Calculated properties

- excess helium atom in a-Ta$_4$N$_5$, in one cell, at the most stable site, with nearby atoms N 2.39, N 2.48, N 2.50, N 2.51, N 2.52, Ta 2.57, Ta 2.93, Ta 2.96, Ta 3.08, Ta 3.24 Å away: r2SCAN (remark: a learned potential made the glass) q$_{Bader}$(He) -0.05 e, estimated partial volume per He atom 5.0 Å^3, largest displacement of any host atom (here Ta) 0.67 angstrom